Calculated properties

compound & space group & system & method & remark & formation energy E$_{f}$ [eV] \\
\hline
Al$_{2}$CuTi$_{3}$ & #10 & neutral Al vacancy defect (site 1 of 3), 24-atom cell, from the pure elements & DFT (LDA) & doubtful: it includes the strain energy of another functional's geometry & 3.1 \\
ordered In$_{0.25}$Al$_{0.75}$P$_{0.75}$As$_{0.25}$ & #160 & neutral P vacancy defect (next to 1 Al and 3 In), 32-atom cell, from the pure elements & MACE-MPA-0 (machine-learned potential) & - & 1.7 \\
In$_{2}$Cu$_{9}$Mg & #12 & neutral In-on-Cu antisite (site 3 of 3), 36-atom cell, from the pure elements & DFT (r2SCAN) & - & 0.3 \\
potassium tetrafluorobromate (KBrF$_{4}$) & #140 & neutral F vacancy defect, 24-atom cell, from the pure elements & SevenNet-0 (machine-learned potential) & doubtful: it relaxed to a cell whose proportions differ from the given one's by over 8% & 2.0 \\